Simulation summary

| Compound | Symmetry | Case | Functional | Remark | Result |
|---|---|---|---|---|---|
| SrIrRh2Ga4 | R-3m | - | BLYP | doubtful: it includes the strain energy of another functional's geometry | formation energy -0.45 eV/atom |
| cotunnite (lead(II) chloride) | Pnma, orthorhombic | (110)-oriented surface, 3.6 Å thick film | HSEsol | - | ionization potential 7.24 eV |
| MgHfAs2 | R-3m, rhombohedral | - | PET-OMat-S (machine-learned potential) | - | volume 20.8 Å³/atom |
| Pt2Si | P31m | Au substituting for Pt (11-fold site), 1 in 18 | PBEsol | - | lattice constant a 6.468 Å; lattice constant c 3.580 Å; mean distance from the doped site to its 11 nearest neighbours 2.813 Å; change in volume per atom 0.584 % |
| LaPdAg2In4 | R-3m | - | OFR2 | - | density of states within about 0.2 eV of the Fermi level 0.445 states/eV per atom |
| Pd7InSb2As2 | C2/m, monoclinic | - | PBEsol | doubtful: it relaxed to a cell whose proportions differ from the given one's by over 8% | volume 18.9 Å³/atom |
| stannite-type Cu2ZnGeTe4 | - | - | PET-MAD-S 1.6 (machine-learned potential) | - | formation energy -0.24 eV/atom |
| La2IrRhB2N2 | P-4m2, tetragonal | (001)-oriented surface, 7.5 Å thick film | r2SCAN+SOC | - | density of states within about 0.2 eV of the Fermi level 0.268 states/eV per atom |
| AuCu5Sn4Bi2 | P3m1, trigonal | neutral Sn monovacancy (V_Sn) (site 3 of 4), 36-atom host supercell, chemical potentials taken from the elemental phases | r2SCAN | - | formation energy 1.34 eV |
| La2Ru3Ni | R-3m | Hf substituting for La, 1 in 8 | r2SCAN+SOC | - | substitution energy -0.06 eV |
| MgB4 (magnesium tetraboride) | Pnma, orthorhombic | Br at the B position (Br_B) (5-fold site), 1 of 32 replaced | OFR2 | - | substitution energy 4.91 eV |
| Fe2RuNi2Cu | C2, monoclinic | - | HSE06 | - | magnetic moment 1.16 μB/atom |
| Hg7BiO8 | Cm, monoclinic | far configuration | r2SCAN | doubtful: it includes the strain energy of another functional's geometry | interaction energy of the pair (negative for attraction) -1.211 eV |
| CsLiSeO4 | F-43m | (110) surface, 11.5 Å film | HSE06 | - | calculated band gap 5.86 eV |
| WCr2PtN | P4/mmm | neutral C interstitial, 40-atom cell | r2SCAN | - | density of states within about 0.4 eV of the Fermi level 0.716 states/eV per atom; net spin moment of the cell 0.008 μB; largest spin moment on one atom 2.237 μB |
| ZnCdAs2O7 | P1, triclinic | - | LAK | - | calculated band gap 2.83 eV |
| SrMgTiPt2 | I-4m2, tetragonal | (100)-oriented surface, 6.4 Å thick film | r2SCAN | - | work function 3.45 eV |
| PtNiAuGa | P4mm, tetragonal | - | HSE12s | - | density of states within about 0.4 eV of the Fermi level 0.257 states/eV per atom |
| A15-type V3Ge | - | Pd at the Ge position (Pd_Ge), 1 of 8 replaced | PBEsol | - | density of states within about 0.4 eV of the Fermi level 1.176 states/eV per atom |
| Au2Ag | I4/mmm, tetragonal | (001)-oriented surface, 18.4 Å thick film | r2SCAN+SOC | - | surface energy 0.94 J/m2 |
| Ti2TaSi6 | C222, orthorhombic | Nb at the Ta position (Nb_Ta), 1 of 4 replaced | r2SCAN | - | substitution energy -0.17 eV |
| CsLaPbF6 | P3 | neutral H interstitial, 27-atom cell | DSH | doubtful: a hybrid seldom loses a moment, so this one has probably kept a false state from its start | calculated widest gap near the Fermi level 6.113 eV; calculated gap between filled and empty levels 0.000 eV; net spin moment of the cell 0.000 μB; largest spin moment on one atom 0.000 μB |
| NbW2Mo4 | Fmmm, orthorhombic | (100)-oriented surface, 7.9 Å thick film | PBEsol | - | density of states within about 0.2 eV of the Fermi level 0.916 states/eV per atom |
| CaRh2GaSi | P4/nmm, tetragonal | (100)-oriented surface, 6.2 Å thick film | r2SCAN+SOC | - | work function 4.16 eV |